DFT results

| Formula | Symmetry | Case | Theory | Remark | Magnetic moment [μB per atom] |
|---|---|---|---|---|---|
| NdNiAl2 | Cmcm | +1% uniaxial strain along [001] | DFT-PBEsol | doubtful: the run may have ended in a false, metastable or unconverged electronic or spin state | 0.91 |